Calculated properties

Formula	Space group	Case	Functional	Strain energy per atom [meV atom⁻¹]	Direction-averaged in-plane stress σ_ip (positive for tension) [GPa]
wurtzite CdS	#186	(0001) biaxial strain, ε = +3%	PBEsol+D3	12.29	2.647